DFT results

gaseous GaHF2, name: difluorohydridogallium by ωB97X-D3(BJ) => harmonic wavenumber (mode 1 of 6 in ascending order) 209 cm-1, harmonic wavenumber (mode 2 of 6 in ascending order) 483 cm-1, harmonic wavenumber (mode 3 of 6 in ascending order) 584 cm-1, harmonic wavenumber (mode 4 of 6 in ascending order) 694 cm-1, harmonic wavenumber (mode 5 of 6 in ascending order) 716 cm-1, harmonic wavenumber (mode 6 of 6 in ascending order) 2127 cm-1
O-covered Ir(111) (0.25 ML, fcc sites, 2×2), C atom (in C6H15O3Si; bonded to 2 H, O and C; C-O 1.42 Å, C-C 1.51 Å; one of 2 alike) of reacted Si(OEt)4 (split into C6H15O3Si (on Ir and O) and C2H5O (on Ir)), coverage 0.98 per nm² by PBEsol ΔSCF on r²SCAN+rVV10 geometries (remark: its lab check passed, but had no case like this; other products may be lower) => core-level C 1s binding energy (from the Fermi level, calibrated to one measured line) 285.59 eV